Calculated properties

transition-state theory on optB88-vdW//r2SCAN+rVV10 predicts that the reaction O-H* + Ru(EtCp)2 → O-Ru(EtCp)* + EtCpH (Ru(EtCp)2 = bis(ethylcyclopentadienyl)ruthenium) at a full inhibitor layer of CF3COOH (bound by CF3COOH + OH* → C2O2F3* + H2O; 3.4 per nm²) on amorphous SiO2 with 4.1 OH per 100 Å² of surface (1.45 nm² cell, gas at 10 Pa) (remark: not checked against measurements; a higher saddle may lie on the way; crowded by its periodic images; from a constrained structure, not a true saddle; one patch of a glass that a learned potential made; the slab has a lower form; with estimated vibrations) has a log10 of the first-order rate constant for reaction of the adsorbed species, in s⁻¹, at 250 °C of -21.6.
transition-state theory on rev-vdW-DF2//r2SCAN+rVV10 gives the reaction O-H* + Hf(MeCp)2Me2 → O-Hf(MeCp)Me2* + MeCpH (Hf(MeCp)2Me2 = dimethylbis(methylcyclopentadienyl)hafnium) at a full inhibitor layer of acetic acid (bound by AcOH + OH* → C2H3O2* + H2O; 6.7 per nm²), less one molecule per cell, on amorphous HfO2 with 6.7 OH per 100 Å² of surface (1.19 nm² cell, gas at 10 Pa) (remark: not checked against measurements; a higher saddle may lie on the way; a surface atom is drawn up, over an unknown barrier; from a constrained structure, not a true saddle; one patch of a glass that a learned potential made; the true top may be higher; with estimated vibrations) a log10 of the first-order rate constant for reaction of the adsorbed species, in s⁻¹, at 250 °C of -10.7.